| compound | functional | remark | result |
|---|---|---|---|
| In (101)/Li-terminated LiAlO2 (101) (γ-LiAlO2 structure) stack | r2SCAN+rVV10 | - | spacing 1.89 Å |
| P42/mnm IrO2(110) on P4mm PbTiO3(100) | r2SCAN+rVV10 | this method failed a lab check: work of separation | work of separation 1.96 J/m² |